First-principles data

* bare h-La2O3(0001) slab, reaction LaCl3* + NH3(g) → LaCl3(NH3)* at a top La atom (originally bonded to 6 O), 1.20 nm² surface cell: r2SCAN+rVV10 (remark: not checked against measurements; a state may be metastable; the last uptake includes an O atom's return to its site) reaction energy of the ligand's uptake -0.57 eV
* bare bixbyite In2O3(111) surface, reaction In* + iPrOH(g) → In(OiPr)* + H* (on O) at a top In atom (originally bonded to 5 O), 1.78 nm² surface cell: r2SCAN+rVV10 (remark: not checked against measurements; a state may be metastable) reaction energy of the ligand's uptake -1.78 eV